Simulation summary

* MoCrSi2(001) (space group P21), 9.4 Å thick: DFT-LDA (remark: doubtful: it includes the strain energy of another functional's geometry) surface energy σ 2.60 J m-2
* BaSrZr2O6(100) (space group I-42m), 8.8 Å thick: rigid-ion Morse (force field) surface energy σ 1.95 J m-2
* La2GaAl2As(010) (space group Imm2), 8.7 Å thick: GGA-PBEsol surface energy σ 1.08 J m-2
* titanium disulphide(010) (space group Pca21), 11.8 Å thick: PET-MAD-S 1.6 (machine-learned potential) surface energy σ 0.26 J m-2